Simulation summary

When NNb [Fm3̄m] (relaxed [100] tensile loading at a fixed hydrostatic pressure of 4 GPa, with the pressurized crystal as the stress and strain reference) is calculated with r²SCAN (remark: in r2SCAN the structure is unstable, or nearly so, even before it's strained), the distance between the Nb-N neighbours that the load stretches most (at 12.5% tensile strain) is 2.471 Å, the distance between the Nb-N neighbours that the load stretches most (at 15% tensile strain) is 2.526 Å and the distance between the Nb-N neighbours that the load stretches most (at 17.5% tensile strain) is 2.581 Å.